First-principles data

Within DFT (PBEsol), OsO2 (space group P42/mnm) (+3% biaxial strain in the (001) plane, other dimensions held) is found to have a resistivity times mean free path, ρλ (along c) of 12.69 10⁻¹⁶ Ω m², an energy relative to the unstrained cell of 34.73 meV/atom and a mean in-plane stress, positive in tension of 16.16 GPa.
Within DFT (PBEsol), TiZrVC2 (space group R3m) (constrained to the TiTaVC2 lattice) is found to have a resistivity times mean free path, ρλ (along c) of 17.23 10⁻¹⁶ Ω m².
Ag (+0.75% equibiaxial strain in (001)) was studied in r2SCAN meta-GGA, where its resistivity times mean free path, ρλ (along c) equals 8.508 10⁻¹⁶ Ω m².
Ti3AlC (space group Pm-3m) (-0.75% biaxial strain in the (001) plane) was studied in r2SCAN meta-GGA, where its resistivity times mean free path, ρλ (along c) equals 15.27 10⁻¹⁶ Ω m², its energy relative to the unstrained cell equals 1.954 meV/atom and its mean in-plane stress, positive in tension equals -2.947 GPa.
Within r2SCAN meta-GGA, TaNbC2 (space group P4/mmm) (1 + 1 superlattice) is found to have a resistivity times mean free path, ρλ (along c) of 7.167 10⁻¹⁶ Ω m².
Pd2CuAu (space group P3m1) (constrained to the Pd2CuIn lattice) was studied in r2SCAN meta-GGA, where its resistivity times mean free path, ρλ (along c) equals 15.88 10⁻¹⁶ Ω m².
Within DFT (PBEsol), HfTi2N3 (space group I4/mmm) (remark: doubtful) is found to have a resistivity times mean free path, ρλ (along c) of 18.56 10⁻¹⁶ Ω m².
Within DFT (PBEsol), LaAl2Ge2 (space group P-3m1) is found to have a resistivity times mean free path, ρλ (along c) of 58.30 10⁻¹⁶ Ω m².
L1₁-ordered PtCu (external pressure of 20 GPa) was studied in r2SCAN meta-GGA, where its resistivity times mean free path, ρλ (along c) equals 14.37 10⁻¹⁶ Ω m².
Within r2SCAN meta-GGA, beta-MoB2 (space group R-3m) is found to have a resistivity times mean free path, ρλ (along c) of 6.709 10⁻¹⁶ Ω m².
epsilon-TaN (space group P-62m) (external pressure of 9 GPa) was studied in DFT (PBEsol), where its resistivity times mean free path, ρλ (along c) equals 36.30 10⁻¹⁶ Ω m².
Within r2SCAN meta-GGA, NbGa3 (space group I4/mmm) is found to have a resistivity times mean free path, ρλ (along c) of 40.58 10⁻¹⁶ Ω m².
Within DFT (PBEsol), NbTi2C3 (space group P-3m1) is found to have a resistivity times mean free path, ρλ (along c) of 10.34 10⁻¹⁶ Ω m².
Within DFT (PBEsol), SrZn5 (space group P6/mmm) (on the lattice of LaZn5) is found to have a resistivity times mean free path, ρλ (along c) of 11.10 10⁻¹⁶ Ω m².
alpha-Ti (space group P63/mmc) (-3.6% biaxial strain in the (0001) plane) was studied in DFT (PBEsol), where its resistivity times mean free path, ρλ (along c) equals 9.502 10⁻¹⁶ Ω m², its energy relative to the unstrained cell equals 28.70 meV/atom and its mean in-plane stress, positive in tension equals -7.803 GPa.
Hf2ZrCN2 (space group P3m1) was studied in r2SCAN meta-GGA, where its resistivity times mean free path, ρλ (along c) equals 12.16 10⁻¹⁶ Ω m².
Within AM05, anti-CdI2-type Ta2C is found to have a resistivity times mean free path, ρλ (along c) of 20.16 10⁻¹⁶ Ω m².
Hf2CO (space group R3m) (on the lattice of Hf2CN) was studied in DFT (PBEsol), where its resistivity times mean free path, ρλ (along c) equals 15.14 10⁻¹⁶ Ω m².
Within PW91, beta-LiAl (uniaxial strain ∥ [111]: +3%) is found to have a resistivity times mean free path, ρλ (along c) of 25.18 10⁻¹⁶ Ω m², an energy relative to the unstrained cell of 4.390 meV/atom and a uniaxial stress, positive in tension of 3.007 GPa.
ordered Hf0.5Zr0.5N (space group P-6m2) was studied in r2SCAN meta-GGA, where its resistivity times mean free path, ρλ (along c) equals 6.881 10⁻¹⁶ Ω m².
Within r2SCAN meta-GGA, δ-Pd2Al3 (space group P-3m1) is found to have a resistivity times mean free path, ρλ (along c) of 20.10 10⁻¹⁶ Ω m².
Be (space group P6_3/mmc) (uniaxial strain ∥ [0001]: -1.2%) was studied in optB88-vdW, where its resistivity times mean free path, ρλ (along c) equals 23.32 10⁻¹⁶ Ω m², its energy relative to the unstrained cell equals 1.364 meV/atom and its uniaxial stress, positive in tension equals -4.248 GPa.
Within r2SCAN meta-GGA, RuO2 (space group P42/mnm) is found to have a resistivity times mean free path, ρλ (along c) of 14.74 10⁻¹⁶ Ω m².
GePdSi (space group P4/nmm) was studied in DFT (PBEsol), where its resistivity times mean free path, ρλ (along c) equals 7.281 10⁻¹⁶ Ω m².
Sc2Co (space group I4/mcm) (on the lattice of Ta2Co) was studied in r2SCAN meta-GGA, where its resistivity times mean free path, ρλ (along c) equals 19.13 10⁻¹⁶ Ω m².
TaP (space group P-6m2) was studied in DFT (PBEsol), where its resistivity times mean free path, ρλ (along c) equals 39.62 10⁻¹⁶ Ω m².
Within PW91, RuNi (space group P4/mmm) is found to have a resistivity times mean free path, ρλ (along c) of 4.444 10⁻¹⁶ Ω m².
Within DFT (PBEsol), LaAu2B2 (space group I4/mmm) is found to have a resistivity times mean free path, ρλ (along c) of 12.71 10⁻¹⁶ Ω m².
NaAg2 (space group Fd-3m) (+1.5% biaxial strain in the (001) plane) was studied in DFT (PBEsol), where its resistivity times mean free path, ρλ (along c) equals 13.87 10⁻¹⁶ Ω m², its energy relative to the unstrained cell equals 2.278 meV/atom and its mean in-plane stress, positive in tension equals 1.152 GPa.
Within DFT (PBEsol), B2 IrAl (-1% equibiaxial strain in (001)) is found to have a resistivity times mean free path, ρλ (along c) of 14.20 10⁻¹⁶ Ω m², an energy relative to the unstrained cell of 2.686 meV/atom and a mean in-plane stress, positive in tension of -2.425 GPa.
TaAl (space group P4/mmm) was studied in DFT (PBEsol), where its resistivity times mean free path, ρλ (along c) equals 9.435 10⁻¹⁶ Ω m².
Within DFT (PBEsol), AlB2-type ZrB2 is found to have a resistivity times mean free path, ρλ (along c) of 25.87 10⁻¹⁶ Ω m².